First-principles data

hexagonal zinc monosulfide | derived from the RPA on a second structure type (on r2SCAN's orbitals) | abs(ΔE_RPA) relative to the B1 phase: 293 meV atom⁻¹
ErIrIn in No. 189, (101̄0) slab | DFT-r2SCAN | surface formation energy: 1.4 J/m^2
beta-CsBiS2 in P21/c, (100) surface | r2SCAN+rVV10 | surface formation energy: 0.3 J/m^2
antiperovskite Ca₃SbN | diffusion Monte Carlo on cohesion (with LDA's fixed nodes, against r2SCAN) | cohesive energy correction ΔE_coh from diffusion quantum Monte Carlo: -0.23 eV per atom